Simulation summary

Compound  Symmetry  System  Method  Remark  Result
wurtzite AlN  P63mc  Si on Al's site next to interstitial N, charge +1, spin 1/2, about Cs symmetry, nucleus: N with 1 N at 1.35 Å and 3 Al at 1.88 to 1.96 Å, 1.35 Å from the atom with the most spin  PBEsol on HSE06 geometries  -  isotropic hyperfine parameter A_iso of ¹⁴N 4.56 MHz; ¹⁴N dipolar HFCC A_dip (A∥ = A_iso + 2A_dip) 16.7 MHz; ¹⁴N quadrupole coupling constant e²qQ/h -4.13 MHz; integrated spin magnetization in the atom's Voronoi volume 0.306 electrons
gallium nitride  -  Pt substituting for Ga (Pt_{Ga}), charge +1, spin 1, about Cs symmetry, nucleus: N with 3 Ga at 1.95 to 1.96 Å and 1 Pt at 2.11 Å, 2.11 Å from the atom with the most spin  r2SCAN on HSE06 geometries  the ground state is unsure; in a test radical the isotropic part was over 25% off the all-electron value  isotropic hyperfine parameter A_iso of ¹⁴N 23.0 MHz; ¹⁴N dipolar HFCC A_dip (A∥ = A_iso + 2A_dip) 6.50 MHz
h-boron nitride  P63/mmc  Be substituting for B adjacent to C substituting for B (Be_{B}–C_{B}), at the measured lattice, charge -1, spin 1/2, about Cs symmetry, nucleus: N with 1 C at 1.36 Å, 1 B at 1.41 Å and 1 Be at 1.56 Å, 1.36 Å from the atom with the most spin  PBEsol on HSE06 geometries  -  isotropic hyperfine parameter A_iso of ¹⁴N -5.21 MHz; ¹⁴N dipolar HFCC A_dip (A∥ = A_iso + 2A_dip) 1.68 MHz; ¹⁴N quadrupole coupling constant e²qQ/h -2.74 MHz; integrated spin magnetization in the atom's Voronoi volume 0.042 electrons